Calculated properties

* IrRhRb3I9(10-10) surface (P-6m2), against: TiO2: band alignment (HSE06, as a correction to r2SCAN+rVV10) (remark: about 0.5 eV more on a face of like energy) energy barrier for hole transfer from rutile-phase TiO2 calculated with HSE06 -2.59 eV, lowest energy barrier for charge injection from rutile-phase TiO2 with the HSE06 hybrid functional -2.59 eV